## MnFeSi2 [P2_1, #4], (100) surface, 4.4 Å thick film
HSE06 hybrid DFT results
remark: doubtful: it includes the strain energy of another functional's geometry
γ_surf: 1.3 J/m^2

## Ta4Ti3C7 [R3m, #160], Hf_Ti center (site 2 of 3), 11.1% Hf-doped
DFT (PBEsol) results
D(E) averaged from about 0.4 eV below to about 0.4 eV above EF: 0.282 states/eV per atom

## In2AlPAs2 [P3m1, #156], Zn_Al center (next to 1 As and 3 P), on 1 of 8 sublattice sites
DFT (PBEsol) results
theoretical width of the largest electronic gap close to EF: 0.373 eV
theoretical gap between the highest occupied and lowest unoccupied levels: 0.000 eV

## LiScPdSn [F-43m, #216], (110) surface, 4.6 Å thick film
HISS+SOC results
ionization potential: 3.0 eV

## Ti4Co3Pd [R-3m, #166]
r2SCAN meta-GGA results
remark: doubtful
formation energy per atom: -0.4 eV/atom

## Ti3TaAl2C2 [P3m1], (11-20) surface, 7.6 Å film
r2SCAN meta-GGA results
D(E) averaged from about 0.2 eV below to about 0.2 eV above EF: 0.603 states/eV per atom

## Zr2PdSi2 [Immm, #71]
r2SCAN meta-GGA results
formation energy per atom: -1.0 eV/atom

## Cu5Ge [Cmmm]
r2SCAN meta-GGA results
lattice parameter a: 3.659 Å
b: 10.77 Å
c: 3.665 Å
mass density: 8.976 g cm⁻³
average nearest-neighbor distance: 2.540 Å
minimum atomic pair distance r_min: 2.516 Å

## In3Se4 [C2/m, #12], (110) surface, 11.4 Å thick film
DFT (PBEsol) results
workfunction: 4.6 eV

## Na5LiBi2O8 [Cmmm, #65]
HSE06 hybrid DFT results
absorption edge at α = 10 μm⁻¹: 3.058 eV
reflectance at 589 nm: 13.10 %
RI at 589 nm: 2.135
extinction coefficient at 589 nm: 0.000
RI at 193 nm: 1.899
extinction coefficient at 193 nm: 0.932

## Y2Ge [P31m, #157], Al_Ge center (site 2 of 2), on 1 of 9 sublattice sites
r2SCAN meta-GGA results
lattice parameter a: 7.962 Å
c: 4.256 Å
mean distance between the dopant and its 9 nearest neighbours: 3.180 Å
per-atom volume change ΔV/V0: 0.791 %

## Ag6Al [C2/m, #12], (001) surface, 6.3 Å thick film
r2SCAN+D3(BJ)-ATM results
γ_surf: 1.3 J/m^2

## Mg2VI6 [C2/m], sheet, 1 layer
r2SCAN+rVV10 results
hole effective mass mh* harmonically averaged over directions: 3.751 m_0
highest spin moment of any atom: 2.791 Bohr magnetons

## Ni2MnFe [C2]
HSEsol results
remark: doubtful: it includes the strain energy of another functional's geometry
ΔE_mix vs. P2/m NiFe and P2/m NiMn: -1.148 meV atom⁻¹

## La5Pd2Au [I4/mcm, #140], neutral Pd_Au center, 32-site supercell
r2SCAN meta-GGA results
average outward displacement of the defect's nearest neighbors: -0.038 Å
maximum displacement of a host atom from its unrelaxed position: 0.506 Å

## SnSi [P2_1, #4]
DFT (PBEsol) results
absorption edge at α = 10 μm⁻¹: 0.993 eV
reflectance at 589 nm: 65.60 %
RI at 589 nm: 5.531
extinction coefficient at 589 nm: 4.654
RI at 193 nm: 0.564
extinction coefficient at 193 nm: 2.352

## Hg3Zn2Se5 [Cm, #8], Li_Hg center (site 2 of 3), on 1 of 9 sublattice sites
HSE06 hybrid DFT results
remark: doubtful: it includes the strain energy of another functional's geometry
substitution energy E_sub: -0.6 eV

## CsTlO2 [R-3m], neutral Tl vacancy, 28-atom cell, from the pure elements
DFT (PBEsol) results
defect formation energy: 5.8 eV

## SrCo2N2 [I4/mcm, #140], neutral B_i center, 30-atom cell, μi = μi(pure element)
SevenNet-l3i5 (machine-learned potential) results
defect formation energy: 0.1 eV

## Ga2Ge2O7 [C2/m, #12]
DFT (PBEsol) results
bulk elastic modulus: 156 GPa

## SrCo2Ga2, (100) film, about 10 Å thick, with Al for the outermost Ga
DFT (PBEsol) results
D(E) averaged from about 0.2 eV below to about 0.2 eV above EF: 0.730 states/eV per atom
DOS spin polarization near EF: -27.61 %
highest spin moment of any atom: 1.159 Bohr magnetons

## Sr3Mg2Cu2As4 [P-3m1, #164]
r2SCAN meta-GGA results
formation energy per atom: -1.0 eV/atom

## HgInPSe [R3m, #160], Ga_In center, 25% Ga-doped
HSE06 hybrid DFT results
theoretical width of the largest electronic gap close to EF: 0.618 eV
theoretical gap between the highest occupied and lowest unoccupied levels: 0.618 eV

## Fe4RhPt [F-43m, #216]
HISS results
highest spin moment of any atom: 3.187 Bohr magnetons